Calculated properties

Task: estimate the RPBE result for cubic perovskite AlYO3.
Answer: electron effective mass 0.48 electron masses

In the lab, InP (F-43m) shows a shear modulus of 34 GPa and a Young's modulus of 89 GPa.
Q: What does GGA-PBEsol give for WZ InP?
A: The shear modulus (Hill average) is 31.94 GPa, the Young's modulus (Hill average) is 82.60 GPa and the energy relative to the zinc blende structure is 5.37 meV/atom.

Task: estimate the PET-OMat-S (machine-learned potential) result for WRhCo2 (P4/mmm).
Answer: elastic constant C44 178.6 GPa, Poisson's ratio (Hill average) 0.273, longitudinal speed of sound in a polycrystal 5.710 km/s, transverse speed of sound in a polycrystal 3.189 km/s and elastic Debye temperature 454.2 K

Task: estimate the r²SCAN result for Sn2Ge5Si5 (#1) (remark: doubtful: the gap is so narrow that the bands may be inverted).
Answer: electron effective mass 0.28 electron masses

Q: What does LDA give for TiSi (#65) (+3% (001) biaxial strain)?
A: The volume is 14.3 Å³ per atom.

Task: estimate the PET-MAD-S 1.6 (machine-learned potential) result for YLaN2 (#123).
Answer: volume 16.5 Å³ per atom

Q: What does PBE+D3(BJ) give for MgBrI (#156) (uniaxial strain ∥ [11-20]: -1.6%)?
A: The lattice constant a is 3.979 Å, the lattice constant c is 6.551 Å, the density is 4.317 g/cm³, the mean distance to the nearest neighbour is 2.755 Å, the shortest distance from I to its first shell of neighbours is 2.866 Å and the longest distance from I to its first shell of neighbours is 2.884 Å.

When unstrained HfSiO4 (zircon type (hafnon), I41/amd) is measured, the density is 6.97 g/cm³ (synthetic).
Task: estimate the GGA-PBE result for HfSiO4 (Cmmm) (-1.5% uniaxial strain along [001]).
Answer: lattice constant a 6.419 Å, lattice constant b 6.572 Å, lattice constant c 2.927 Å, density 7.278 g/cm³, mean distance to the nearest neighbour 1.860 Å and shortest distance from Hf to its first shell of neighbours 2.038 Å

Task: estimate the SevenNet-0 (machine-learned potential) result for ordered Rb0.5K0.5AlF4 (#65).
Answer: lowest optical phonon at the zone centre (negative if imaginary) -32.94 cm⁻¹

Q: What does MS2 give for ordered Mg2Ge0.5Si0.5O4 (#156) (+1.5% (0001) biaxial strain)?
A: The calculated smallest direct gap is 4.042 eV.

Q: What does GGA-PBE give for Sr2KAsI2 (#187)?
A: The bulk modulus is 22 GPa.

Q: What does GGA-PBEsol give for Li2RhGa (F-43m)?
A: The density of states within about 0.2 eV of the Fermi level is 0.329 states/eV per atom and the mean Fermi velocity is 7.824 10⁵ m/s.

Task: estimate the GGA-PBEsol result for Hf2SnPbO6 (#123) (under 3 GPa pressure).
Answer: calculated smallest direct gap 1.982 eV

Task: estimate the Tersoff (force field) result for GaN ((10-10) in-plane biaxial strain of +2.4%, no out-of-plane cell relaxation).
Answer: lowest optical phonon at the zone centre (negative if imaginary) 155.2 cm⁻¹

Task: estimate the GGA-PBE result for NaLaTi2O6 (P4/mmm).
Answer: elastic constant C33 310.0 GPa and elastic constant C44 81.01 GPa

Q: What does GGA-PBEsol give for Hg3S2Se (#156)?
A: The density is 7.734 g/cm³, the lattice constant a is 4.221 Å and the mean distance from the Hg site to its 4 nearest neighbours is 2.588 Å.

Q: What does LDA give for 1T-HfSe2 (P-3m1) (-1.5% biaxial strain in the (0001) plane)?
A: The energy relative to the unstrained cell is 5.146 meV/atom and the mean in-plane stress, positive in tension is -2.295 GPa.

Q: What does PBE0 give for GaSc2N3 (I4/mmm)?
A: The calculated band gap is 2.28 eV.

Q: What does GGA-PBE give for Re2VLaSi (#12)?
A: The magnetic moment is 0.00 μB per atom.

Task: estimate the r²SCAN result for Ga2B2AsSb3 (Pm).
Answer: volume 22.2 Å³ per atom

Q: What does GGA-PBEsol give for GeSiN2O (#9)?
A: The shortest distance from Ge to its first shell of neighbours is 1.765 Å and the longest distance from Ge to its first shell of neighbours is 1.833 Å.

Task: estimate the GGA-PBE result for Zn2PbPSb (#99).
Answer: volume 26.0 Å³ per atom

Task: estimate the GGA-PBE result for ordered Hf0.5Ti0.5NiSn (#31) (+4.5% (100) biaxial strain).
Answer: lattice constant a 4.137 Å, lattice constant b 8.917 Å, lattice constant c 6.321 Å, density 8.278 g/cm³, mean distance to the nearest neighbour 2.613 Å and shortest distance from Hf to its first shell of neighbours 2.617 Å

Task: estimate the GGA-PBE result for AlFeBi2O6 (#148) (-1% (0001) biaxial strain).
Answer: volume 11.8 Å³ per atom

When unstrained TiO2 (anatase, I41/amd) is measured, the electron mass is 1 m_e (single crystal).
Task: estimate the GFN1-xTB (tight binding) result for TiO2-II (Pbcn) (+3% biaxial strain in the (010) plane, other dimensions held) (remark: doubtful).
Answer: electron effective mass 3.60 electron masses

Q: What does GGA-PBE give for ordered HfS1.75Se0.25 (#6)?
A: The hole mass (harmonic mean over directions) is 0.338 m_e.

Q: What does r²SCAN give for Ni3PdSi4 (#26)?
A: The density of states within about 0.4 eV of the Fermi level is 0.262 states/eV per atom.

Task: estimate the PET-OMAD-S+D3(BJ) (machine-learned potential) result for PtSnHf2S8 (#10) (uniaxial strain ∥ [100]: -2.4%).
Answer: energy relative to the unstrained cell 4.663 meV/atom and uniaxial stress, positive in tension -3.123 GPa

Task: estimate the GGA-PBE result for Al2Ti (#65) (-0.75% (001) biaxial strain).
Answer: density of states within about 0.2 eV of the Fermi level 0.421 states/eV per atom, energy relative to the unstrained cell 1.227 meV/atom and mean in-plane stress, positive in tension -1.675 GPa

Q: What does MACE-MPA-0 (machine-learned potential) give for ordered SrHf0.5Ti0.5O3 (#25) (-3% (001) biaxial strain)?
A: The energy relative to the unstrained cell is 22.54 meV/atom and the mean in-plane stress, positive in tension is -7.659 GPa.

Task: estimate the MACE-MPA-0 (machine-learned potential) result for PtCs3F5 (#127) (remark: without LO-TO splitting).
Answer: highest zone-center phonon 518 cm⁻¹

When SnO2 (rutile, P42/mnm) is measured, the electronic permittivity is 3.9.
Q: What does GGA-PBEsol give for SnO2 (Fd-3m)?
A: The lowest optical phonon at the zone centre (negative if imaginary) is -124.7 cm⁻¹ and the mean electronic relative permittivity is 2.703.